Formula	System	Theory	Remark	Total electron ionization cross section at 70 eV [Å²]	Total electron ionization cross section at 100 eV [Å²]	Total electron ionization cross section at 200 eV [Å²]	Total electron ionization cross section at 500 eV [Å²]	Total electron ionization cross section at 1000 eV [Å²]
gaseous Ta(OEt)5	name: pentaethoxotantalum	binary-encounter-Bethe (BEB) theory on Hartree-Fock orbitals with an ωB97M-V threshold	not checked against measurements; Hartree-Fock's electronic state may differ from DFT's	37.2	37.2	30.6	18.4	11.3